{"formula": "CoCuAl5", "sg": "R3m", "xc": "vdW-DF-C09", "net magnetization [Bohr magnetons per atom]": 0.07}
{"formula": "FeB-type HfSi (0 0 1) surface", "sg": "Pnma", "case": "7.8 Å thick layer", "xc": "DFT-r2SCAN", "surface energy σ [J m⁻²]": 2.49}
{"formula": "ScZr2Au6", "sg": "C2/m", "case": "neutral Zr-on-Au antisite (next to 5 Au, 1 Sc and 4 Zr), 27-atom cell, from the pure elements", "xc": "r²SCAN+SOC", "remark": "doubtful: it includes the strain energy of another functional's geometry", "E_f [eV]": 1.44}
{"formula": "AuCuIn4", "sg": "P4/mmm", "case": "Au(Cu)⁰, cell size N_atoms = 24", "xc": "r²SCAN+SOC", "average DOS within approximately ±0.4 eV of the Fermi level [states/eV per atom]": 0.289}
{"formula": "HgZn2SSe2", "sg": "P3m1", "case": "Hg(Zn)⁰ (next to 3 S and 1 Se), 24-atom supercell, referenced to the pure elements", "xc": "DFT-HSE06", "E_f [eV]": 1.16}
{"formula": "CrAsSe", "sg": "P213", "case": "neutral Cr vacancy, 24-atom cell", "xc": "PBEsol+DMFT", "largest screened d-shell local moment in the paramagnetic phase [μ_B]": 3.398, "largest instantaneous d-electron local moment [μ_B]": 3.602}
{"formula": "Mg4Au5Cu", "sg": "P4/mmm", "case": "Cd(Mg) (8-fold site), 1 out of 16", "xc": "DFT-r2SCAN", "energy of substitution [eV]": 0.76}
{"formula": "ZrFeSb (11-20) surface", "sg": "P63mc", "case": "10.8 Å thick layer", "xc": "GAM", "average DOS within approximately ±0.2 eV of the Fermi level [states/eV per atom]": 1.012, "electron spin polarization in an energy window around EF [%]": -44.62, "largest local spin magnetic moment μ_spin [μ_B]": 2.797}
{"formula": "KAlS2", "sg": "C2/c", "xc": "DFT (LDA)", "remark": "doubtful: it includes the strain energy of another functional's geometry", "formation energy [eV/atom]": -1.37}
{"formula": "Sn3AsTe2", "case": "(110) slab, thickness t ≈ 12 Å (ordered-cell indices), Hf substitution at the outermost Sn sites", "xc": "HSE12s", "ionization energy [eV]": 3.89}
{"formula": "Si2C", "sg": "I-4m2", "case": "Ga substituting for Si (next to 4 C), 1 in 20", "xc": "PET-OMat-S (machine-learned potential)", "energy of substitution [eV]": 0.09}
{"formula": "Nb6WIr", "sg": "Amm2", "case": "neutral Nb vacancy (site 2 of 4), 32-atom cell", "xc": "N12", "average DOS within approximately ±0.4 eV of the Fermi level [states/eV per atom]": 0.772}
{"formula": "Pt4NiCuAl9", "sg": "P1", "case": "V(Al)⁰ (site 5 of 9), cell size N_atoms = 45", "xc": "r²SCAN-L", "average DOS within approximately ±0.4 eV of the Fermi level [states/eV per atom]": 0.477}
{"formula": "PtCuAl3", "sg": "P3m1", "case": "(11-20) surface, 6.3 Å film", "xc": "AM05", "remark": "doubtful: it includes the strain energy of another functional's geometry", "surface energy σ [J m⁻²]": 1.52}
{"formula": "Ni2VPO7", "sg": "Cm", "xc": "DFT-PBEsol", "largest local spin magnetic moment μ_spin [μ_B]": 1.543}
{"formula": "SrMgAu2Ga2", "sg": "P-3m1", "case": "(10-10) surface, 3.9 Å film", "xc": "DFT (LDA)", "vacuum work function [eV]": 3.98}